DFT results

DFT-PBEsol gives a sheet of CaCl2 (+3% uniaxial strain in its plane, at right angles to a shortest lattice vector) an energy relative to the unstrained cell of 3.162 meV/atom and a uniaxial stress, positive in tension of 0.713 N/m. DFT-PBE predicts that a 2D form of Mo2W2S7Se (biaxially strained in plane by +0.5%) has an energy relative to the unstrained cell of 0.600 meV/atom and a mean in-plane stress, positive in tension of 0.809 N/m. DFT-PBEsol predicts that trigonal GaIn2P3 (space group P3m1) (+2.4% shear deformation between [1-100] and [11-20]) has an energy relative to the unstrained cell of 1.686 meV/atom and a shear stress of 0.952 GPa. SevenNet-0 (machine-learned potential) gives tetragonal Ru2LaNaO6 (space group I-42m) ((001) in-plane biaxial strain of +1.6%) an energy relative to the unstrained cell of 2.939 meV/atom and a mean in-plane stress, positive in tension of 2.379 GPa. PET-OMat-S (machine-learned potential) predicts that wurtzite AlSb (space group P6_3mc) (-1.5% [0001] uniaxial strain) has an energy relative to the unstrained cell of 1.937 meV/atom and a uniaxial stress, positive in tension of -1.390 GPa. PET-MAD-S 1.6 (machine-learned potential) gives trigonal ZnMgO2 (space group P3m1) ((0001) in-plane biaxial strain of -0.8%) an energy relative to the unstrained cell of 1.025 meV/atom and a mean in-plane stress, positive in tension of -1.747 GPa. PET-OMat-S (machine-learned potential) gives CuPt-ordered In2PAs ((0001) in-plane biaxial strain of -1%) an energy relative to the unstrained cell of 1.993 meV/atom and a mean in-plane stress, positive in tension of -1.173 GPa. CHGNet 0.3.0 (machine-learned potential) gives cubic Co4VTa (space group F-43m) (-1.2% [001] uniaxial strain) an energy relative to the unstrained cell of 0.539 meV/atom and a uniaxial stress, positive in tension of -1.145 GPa. PET-OMAD-S+D3(BJ) (machine-learned potential) gives Al4As3Sb (space group R3m) (+2.4% biaxial strain in the (10-10) plane) an energy relative to the unstrained cell of 10.19 meV/atom and a mean in-plane stress, positive in tension of 2.842 GPa. DFT (r2SCAN) gives cubic Ti2SrBaO6 (space group Fm-3m) (under biaxial strain of +1.5% in the (001) plane, other dimensions fixed) an energy relative to the unstrained cell of 6.800 meV/atom and a mean in-plane stress, positive in tension of 6.059 GPa. GFN1-xTB (tight binding) predicts that tetragonal Si2CGe (space group I-42d) ((001) in-plane biaxial strain of +2%) has an energy relative to the unstrained cell of 7.000 meV/atom and a mean in-plane stress, positive in tension of 3.418 GPa. DFT-PBEsol predicts that InAlO3 (space group Cm) (-2% biaxial strain in the (001) plane) has an energy relative to the unstrained cell of 5.720 meV/atom and a mean in-plane stress, positive in tension of -3.797 GPa.